Calculated properties

DFT (r2SCAN) gives HfBiZn (Pmmn) (2 + 2 superlattice) a near-Fermi-level density of states (DOS, window half-width ≈ 0.4 eV) of 0.459 states/eV per atom. DFT (r2SCAN) gives Nb2TiCN2 (Pm) a near-Fermi-level density of states (DOS, window half-width ≈ 0.4 eV) of 0.432 states/eV per atom. DFT (r2SCAN) predicts that ZrTiSe4 (P-3m1) (1 + 1 superlattice) has a near-Fermi-level density of states (DOS, window half-width ≈ 0.4 eV) of 0.186 states/eV per atom. DFT-PBE predicts that PtAg (Pmmn) (superlattice period 2 + 2) (remark: doubtful) has a near-Fermi-level density of states (DOS, window half-width ≈ 0.4 eV) of 0.731 states/eV per atom. rSCAN gives ZrNbTi2Ge4 (Pmmm) (1 + 1 superlattice) a near-Fermi-level density of states (DOS, window half-width ≈ 0.4 eV) of 0.489 states/eV per atom. revPBE predicts that tetragonal Ni2BaAs2 has a near-Fermi-level density of states (DOS, window half-width ≈ 0.4 eV) of 0.763 states/eV per atom. revPBE gives NiCoGe4 (P4/mmm) a near-Fermi-level density of states (DOS, window half-width ≈ 0.4 eV) of 0.378 states/eV per atom. DFT-PBEsol gives CoPdSi2 (Pmmn) a near-Fermi-level density of states (DOS, window half-width ≈ 0.4 eV) of 0.401 states/eV per atom, a spin polarisation of the electronic states near the Fermi level of -25.83 % and a maximum site-projected spin moment of 0.374 Bohr magnetons. DFT-PBE predicts that Al6SnAu (P4/nmm) (2 + 2 superlattice) (remark: doubtful: the k-mesh, or the interpolation on it, may be too coarse) has a near-Fermi-level density of states (DOS, window half-width ≈ 0.4 eV) of 0.419 states/eV per atom. LDA (VWN) gives CoCu (P4/mmm) (1 + 1 superlattice) a near-Fermi-level density of states (DOS, window half-width ≈ 0.4 eV) of 1.140 states/eV per atom, a spin polarisation of the electronic states near the Fermi level of -68.20 % and a maximum site-projected spin moment of 1.659 Bohr magnetons. DFT-PBEsol gives YLaGe4 (P6/mmm) (superlattice period 1 + 1) a near-Fermi-level density of states (DOS, window half-width ≈ 0.4 eV) of 0.495 states/eV per atom. DFT-PBEsol predicts that ordered NiCuAl0.5In0.5 (P3m1) (superlattice period 2 + 2) has a near-Fermi-level density of states (DOS, window half-width ≈ 0.4 eV) of 0.605 states/eV per atom.